{"formula": "Li4Ti4Pt4AlGa3", "sg": "I4mm, #107", "xc": "TM", "DOS within ~0.4 eV of EF [states/eV per atom]": 0.458}
{"formula": "SnBr2", "sg": "Pnma, #62", "case": "neutral bromine monovacancy (V_Br) (2-fold site), 24-atom supercell", "xc": "LDA", "total spin moment per cell [μB]": 1, "largest single-site spin moment (m_max) [μB]": 0.118}
{"formula": "Hf2GeN", "sg": "P63/mmc", "xc": "r2SCAN", "heat of formation [eV/atom]": -1.18}
{"formula": "Mn2FePtNi4", "sg": "Cmmm", "xc": "r2SCAN", "bulk elastic modulus [GPa]": 185}
{"formula": "Mo5Si3", "sg": "C2/c, #15", "case": "substitutional gallium on the silicon site (Ga_Si) (next to 8 Mo and 2 Si), substituted fraction x = 1/12", "xc": "OFR2", "DOS within ~0.4 eV of EF [states/eV per atom]": 0.639}
{"formula": "Ta3W4Mo2(0001)", "sg": "P-3m1, #164", "case": "film thickness 16.5 Å", "xc": "SCAN+rVV10", "work function φ [eV]": 3.77}
{"formula": "Sc2Zr2Ag", "sg": "I4/mmm, #139", "case": "neutral zirconium monovacancy (V_Zr), 25-atom supercell", "xc": "r2SCAN", "DOS within ~0.4 eV of EF [states/eV per atom]": 1.150}
{"formula": "InAl2Ga2P3As2", "sg": "Cm, #8", "xc": "HSE06", "heat of formation [eV/atom]": -0.53}